Computed values

* K4Au2BiAs (Amm2): r2SCAN+rVV10 E(VB) − E(VB−1) 0.55 eV
* monoclinic Sr$_2$LaPuO$_6$ (P2$_1$/c): HSE06 hybrid DFT theoretical min. direct gap 3.19 eV
* monoclinic C$_5$H$_4$N$_2$O$_4$Zn (P2$_1$/c): r2SCAN+rVV10 effective mass of holes in the b direction 3.0 m_e, hole effective mass perpendicular to the ab plane 5.5 m_e, effective mass of holes in the a direction 38 m_e
* rhombohedral KCrO$_2$ (R-3m): r2SCAN+U m$_e$* in the ab plane 2.7 m_e, m$_e$*[001] 7.7 m_e
* Cs2KZn2F7 (I4/mmm, no. 139): r2SCAN meta-GGA 2p orbital population per F atom (occupied states) 5.8, occupied F 2p band centre relative to the VBM -2.23 eV
* orthorhombic Ca$_3$BCNBr$_2$ (Pnma): r2SCAN meta-GGA E(VB) − E(VB−1) 0.00 eV
* C10H10O4 (P-1): r2SCAN+rVV10 shifted to the HSE06 gap refractive index extrapolated to infinite wavelength 1.64, optical dielectric constant 2.70, refractive index n (λ = 589 nm) 1.66, Δn (long-wavelength limit) 0.179, Δn at 589 nm 0.191, Abbe number V$_d$ 46
* orthorhombic Ca$_2$InGaTe$_5$ (Cmc2$_1$): r2SCAN+rVV10 closest Ga–Te contact distance 2.58 Å, closest In–Te contact distance 2.81 Å, closest Ca–Te contact distance 3.19 Å
* hexagonal SrPd$_3$Pt$_2$ (P6/mmm): r2SCAN meta-GGA 4d-projected local density of states at the Fermi level per eV per strontium atom 0.16, 4d-projected local density of states at the Fermi level per eV per palladium atom 0.90, 5d-projected local density of states at the Fermi level per eV per platinum atom 0.71
* monoclinic Cs$_2$RbLaF$_6$ (P2$_1$/c): r2SCAN meta-GGA effective mass of holes in the a direction 5.5 m_e, effective mass of holes in the b direction 5.7 m_e, hole effective mass perpendicular to the ab plane 9.6 m_e
* SrAl2As2 (P63/mmc): r2SCAN shifted to the HSE06 gap real part of the refractive index at 589 nm with the electric field perpendicular to c 3.59, refractive index at 589 nm for light polarized along c 3.89
* rhombohedral AgCrSe$_2$ (R3m): r2SCAN meta-GGA 4d orbital population per Ag atom (occupied states) 9.9, occupied Ag 4d band centre relative to the VBM -3.67 eV, 3d orbital population per Cr atom (occupied states) 4.7, occupied Cr 3d band centre relative to the VBM -2.19 eV, 4p orbital population per Se atom (occupied states) 4.7, occupied Se 4p band centre relative to the VBM -3.05 eV